| Crystal | Symmetry | Case | Functional | Remark | Result |
|---|---|---|---|---|---|
| Mo3Al | Pm-3n | He at a vacancy trap on the Al sublattice, He coordination: 12 Mo, includes vacancy creation, reference states: gaseous He, pure element for removed Al | RPBE on rescaled r²SCAN geometries | not checked against measurements | dissolution energy neglecting zero-point vibrations 5.95 eV; solution energy including r2SCAN zero-point energy 6.01 eV |
| Ti atom dissolved interstitially in amorphous Al2O3 | - | defect charge +1, E_F at mid-gap, mean over cells (lowest-energy site in each) | r²SCAN+rVV10 on r²SCAN geometries | not checked against measurements; a learned potential made the glass; charge or spin leaves the guest in some cells | E_sol (ref. bulk Ti) 0.10 eV; solution energy relative to an isolated Ti atom -4.78 eV |